Calculated properties

Calculations on LaTiNi2Ge2 (P-3m1) (under biaxial strain of +1% in the (0001) plane) with AM05 yield a density of states within about 0.2 eV of the Fermi level of 0.671 states/eV per atom.

With GGA-PBEsol, we obtain for Mg6SnSiO2 (P4/mmm) a density of states within about 0.2 eV of the Fermi level of 0.098 states/eV per atom, a shear modulus (Hill average) of 53.53 GPa, a Young's modulus (Hill average) of 131.3 GPa, an elastic constant C11 of 150.5 GPa, an elastic constant C12 of 34.01 GPa and an elastic constant C13 of 51.58 GPa.

Calculations on LaFeCuAl5 (Imm2) (applied [001]–[010] shear of +6.75%) with BLYP yield a density of states within about 0.2 eV of the Fermi level of 0.505 states/eV per atom.

Calculations on In2SnP (P63/mmc) with GGA-PBEsol yield a density of states within about 0.2 eV of the Fermi level of 0.383 states/eV per atom.